First-principles data

clean Ru(0001) surface, surface Ru atom (bonded to 9 Ru, and to Cl and Ta of the adsorbate; level with the adsorbate-free surface's top heavy atom) beside the adsorbed product of the step TaCl5 → TaCl4* + Cl*, adsorbate coverage of 0.99 per nm² by r2SCAN on r2SCAN+rVV10 geometries (remark: the product may have lower forms) -> ground-state QTAIM charge of Ru 0.02 e, Bader charge of Ru with the core hole (hole charge included) -0.26 e